Simulation summary

1. amorphous InGaZnO₄ cooled from the melt at 270 K/ps, Ga atom (bonded to 4 O; 2.73 Å from the defect) at an O vacancy (charge +2; the missing O was bonded to 1 In, 1 Ga and 2 Zn; nearest metals Zn at 1.6 Å, In at 2.3 Å, Zn at 2.3 Å, Ga at 2.7 Å and In at 3.4 Å): DFT-r2SCAN (remark: not checked against measurements; a learned potential made the glass; without the cell's charged background, about 0.2 eV higher per unit of positive charge; with the core hole its sign may differ) ΔEB(Ga 1s, initial state) with respect to the pristine-film Ga average 0.22 eV, initial-state ΔBE(Ga 1s) vs. the same atom without the defect -0.11 eV